Simulation summary

crystal; case; method; remark; result
SiF3–OSiH3 + H3O⁺(aq) (Si–O acid hydrolysis, SiO2 cluster model); plus 6 explicit H2O, etchant conc. 1 M, proceeding associatively; LC-ωPBE-D3(BJ)/SMD//B3LYP-D4; "this method missed its lab check; no saddle was found, so a constrained structure stands in for it; probably too high, as the hydronium must stay beside the bond"; Gibbs energy of the fourth transition state relative to the separated reactants (Si-O breaks, 25 °C) 44.8 kJ/mol
the aqueous cleavage of the Si-N bond of SiF3-NHSi(OH)3 (a cluster model of silicon nitride) by water (helped by H3PO4); 3 further explicit waters, etchant at 1 mol/L, associative path; r2SCAN-D4/SMD//B3LYP-D4; "this method missed its lab check; in ωB97M-V/SMD it lies below a neighboring minimum, so is no barrier from that side"; "Gibbs energy of the fourth transition state relative to the separated reactants (H transfer, 25 °C) -38.6 kJ/mol; Gibbs energy of the fifth transition state relative to the separated reactants (2 H transfers, 25 °C) 5.8 kJ/mol"
wet-etch scission of the Si-Si bond of the Si-rich SiN_x model cluster SiH2(NH2)-SiH3 by HF; plus 3 explicit H2O, etchant conc. 1 M, proceeding associatively; ωB97M-V/C-PCM//B3LYP-D4; "this method missed its lab check; in ωB97M-V/SMD it lies below a neighboring minimum, so is no barrier from that side"; Gibbs energy of the fourth transition state relative to the separated reactants (2 H transfers, 25 °C) 22.4 kJ/mol
Si(OH)F2–OSiH3 + H3O⁺(aq) (Si–O acid hydrolysis, SiO2 cluster model); plus 6 explicit H2O, etchant conc. 1 M, proceeding associatively; r2SCAN-D4/SMD//B3LYP-D4; "this method missed its lab check; in ωB97M-V/SMD it lies below a neighboring minimum, so is no barrier from that side; probably too high, as the hydronium must stay beside the bond"; Gibbs energy of the fourth transition state relative to the separated reactants (Si-O breaks, 25 °C) 50.3 kJ/mol
the aqueous oxidation of the Cd-Te bond of Cd(OH)(H2O)2-TeH (a cluster model of CdTe) by Br2; 3 further explicit waters, etchant at 1 mol/L, multistep oxidation; ωB97M-V/SMD//B3LYP-D4; "this method missed its lab check; in ωB97M-V/SMD it lies below a neighboring minimum, so is no barrier from that side; the vibrations don't confirm a saddle; a structure keeps a stray imaginary mode; includes the metal's uptake of water; the metal may hold too few waters"; Gibbs energy of the fourth transition state relative to the separated reactants (Cd-Br forms and Cd-Te breaks, 25 °C) -156.7 kJ/mol
splitting of the silicon model compound SiH(SiH3)F-SiH3 at the Si-Si bond by the NH2O⁻ anion in water; plus 3 explicit H2O, etchant conc. 1 M, proceeding associatively; ωB97M-V/C-PCM//B3LYP-D4; "this method missed its lab check; in ωB97M-V/SMD it lies below a neighboring minimum, so is no barrier from that side"; Gibbs energy of the fourth transition state relative to the separated reactants (H transfer, 25 °C) -2.3 kJ/mol
reaction of SiF3-NHSiH3 (Si3N4 cluster model) with two HF in water to break the Si–N bond; 3 extra explicit H2O, [preassociated etchant] = 1 M, associative mechanism; DLPNO-CCSD(T)/CBS//B3LYP-D4 plus ωB97M-V/SMD solvation; "this method missed its lab check; no saddle was found, so a constrained structure stands in for it"; Gibbs energy of the fourth transition state relative to the separated reactants (Si-N breaks, 25 °C) -22.5 kJ/mol
water attack facilitated by NH3(aq) on the SiN_x model cluster Si(NH2)F2-NHSiH3 with rupture of the Si–N bond; plus 3 explicit H2O, etchant conc. 1 M, proceeding associatively; ωB97M-V/SMD//B3LYP-D4; "this method missed its lab check; in ωB97M-V/SMD it lies below a neighboring minimum, so is no barrier from that side"; "Gibbs energy of the fourth transition state relative to the separated reactants (H transfer, 25 °C) -3.4 kJ/mol; Gibbs energy of the fifth transition state relative to the separated reactants (H transfer, 25 °C) -7.7 kJ/mol"
breaking of the Si-N bond in a cluster model of SiCN, SiF3-NHCH3, on reaction with HF2⁻ in the aqueous phase; plus 3 explicit H2O, etchant conc. 1 M, proceeding associatively; ωB97M-V/SMD//B3LYP-D4; this method missed its lab check; "Gibbs energy of the fourth transition state relative to the separated reactants (Si-N breaks, 25 °C) -57.0 kJ/mol; Gibbs energy of the product complex relative to the separated reactants (25 °C) -114.0 kJ/mol"